Simulation summary

HSE06 gives BaMg3GeN4 (Cm) a smallest HSE06 direct gap between the first and second conduction bands near the band edge (up to 5 eV) of 0.85 eV.

HSE06 gives Ba6Al2O8(O2) (I4/m, no. 87) a smallest HSE06 direct gap between the first and second conduction bands near the band edge (up to 5 eV) of 1.86 eV.

HSE06 gives Bi6UO12 (R-3, no. 148) a smallest HSE06 direct gap between the first and second conduction bands near the band edge (up to 5 eV) of 0.18 eV.

HSE06 gives AgNO3 (R-3c, no. 167) a smallest HSE06 direct gap between the first and second conduction bands near the band edge (up to 5 eV) of 0.00 eV.

HSE06 gives Ca3Ga4O9 (Cmm2, no. 35) a smallest HSE06 direct gap between the first and second conduction bands near the band edge (up to 5 eV) of 1.53 eV.

HSE06 gives SmVO4 (I41/a, no. 88) (remark: without spin-orbit coupling) a smallest HSE06 direct gap between the first and second conduction bands near the band edge (up to 5 eV) of 0.00 eV.

HSE06 predicts that MgGa2SnN4 (I-42m, no. 121) has a smallest HSE06 direct gap between the first and second conduction bands near the band edge (up to 5 eV) of 1.79 eV.

HSE06 gives cubic pyrochlore Cd2Nb2O7 a smallest HSE06 direct gap between the first and second conduction bands near the band edge (up to 5 eV) of 0.81 eV.